{"formula": "CuPt-ordered Ga2PAs", "sg": "#160", "case": "(11-20) surface, film thickness 5.9 Å", "xc": "PBEsol+D3(BJ)", "valence band maximum below the vacuum level [eV]": 5.10}
{"formula": "ScAsSeTe2", "case": "isolated sheet", "xc": "rSCAN", "remark": "doubtful", "valence band maximum below the vacuum level [eV]": 6.00}
{"formula": "BiSb (bismuth antimonide)", "sg": "#160", "case": "(11-20) surface, film thickness 13.3 Å", "xc": "HSEsol", "theoretical energy gap [eV]": 0.43}
{"formula": "NiPtGe2", "case": "(010)-oriented film, slab thickness of about 11 Å, indexed in the ordered cell, Ge atoms nearest the surface replaced with Si", "xc": "DFT-PBEsol", "DOS within ~0.2 eV of EF [states/eV per atom]": 0.406}